orthorhombic PaNa3Te4 (Cmmm, No. 65)
functional: r²SCAN
high-frequency dielectric constant: 6.89

AuZn4Ga4 (I4/mmm)
functional: r²SCAN
mean absorption cross section per unit volume of a small sphere in water at wavelengths from 700 to 1350 nm: 0.9 μm² per μm³
mean absorption cross section per unit volume of a small sphere in water at wavelengths from 400 to 700 nm: 4.1 μm² per μm³